Calculated properties

PBE predicts that K$_3$RbPd$_6$Te$_8$ (space group C2) has a Rb–neighbour distance averaged over the 15 closest atoms of 3.960 Å and a K–neighbour distance averaged over the 15 closest atoms of 3.929 Å.